Calculations on Pb3 S2 Se3 Sn2 (R3m, No. 160) with HSE yield a volume of 27 Å³/atom. Calculations on Hg substituting for In (site 1 of 2) in Ti2In5 (P4/mbm) (1 in 20) with HSE yield a density of states within about 0.4 eV of the Fermi level of 0.517 states/eV per atom. With HSE, we obtain for Hf2S (P-3m1) a density of states within about 0.4 eV of the Fermi level of 0.242 states/eV per atom. Calculations on the Cd2 Hg1 O3(010) surface (Imm2, No. 44) (thickness t = 5.4 Å) with r²SCAN yield a surface energy of 0.9 J/m2. With mBEEF, we obtain for HfTaC2 (P3m1) a density of states within about 0.4 eV of the Fermi level of 0.235 states/eV per atom. Calculations on the O4 Rh1 Sb1(010) surface (P2_1/c, No. 14) (thickness t = 9.2 Å) with r2SCAN+rVV10 yield a surface energy of 1.8 J/m2. Calculations on a sheet of ZrPtSSe3 (Pm) (1 layer) with PET-OMAD-S+D3(BJ) (machine-learned potential) yield a formation energy of -0.7 eV/atom. With GGA-PBEsol, we obtain for Co incorporated on the Al sublattice (Co_Al) in B2 IrAl (1 in every 16 substituted) a substitution energy of 2.1 eV. With DFT-LDA, we obtain for a neutral C interstitial (C_i) in MAX-phase Ti2CGe (32-atom cell, μ_i = μ_i(pure element)) (remark: doubtful: it includes the strain energy of another functional's geometry) a formation energy of 2.6 eV. Calculations on Cu incorporated on the Sn sublattice (Cu_Sn) in ordered Sn0.25Ge0.75Se0.25Te0.75 (Pm, No. 6) (1 in every 4 substituted) with r²SCAN yield a substitution energy of 0.6 eV. Calculations on Rh substituting for Mg in MgO (Fm-3m) (1 in 27) with HSE yield a calculated gap between filled and empty levels of 2.694 eV, a net spin moment of the cell of 1 μB and a largest spin moment on one atom of 0.796 μB. With HSE, we obtain for the Ag4 Pd1 Sn1(110) surface (C2/m, No. 12) (thickness t = 7.6 Å) (remark: doubtful: it includes the strain energy of another functional's geometry) a surface energy of 0.8 J/m2.